DFT results

r2SCAN predicts that an O vacancy with extra NH, near the a-SiO2/a-InGaZnO4 interface (3.3 Å into the a-InGaZnO4 from interface 1) (remark: one site in one model; a metastable level in HSE06; the glass itself may hold the carrier; the same calculation in HSE06 missed its lab check) has a Fermi level above the amorphous InGaZnO4 VBM at which charge states +1 and 0 have equal formation energy of 0.29 eV.

HSE06 gives near-interfacial V_O defect containing 2 added H atoms, a-Al2O3 on a-InGaZnO4 (6.4 Å into the a-InGaZnO4 from interface 1) (remark: one site in one model; the glass itself may hold the carrier; the passivant doesn't stay bonded at the defect; includes a wider rearrangement of the stack; its depth differs with its charge; this method missed its lab check) a Fermi level above the amorphous InGaZnO4 VBM at which charge states +4 and +2 have equal formation energy of 2.45 eV.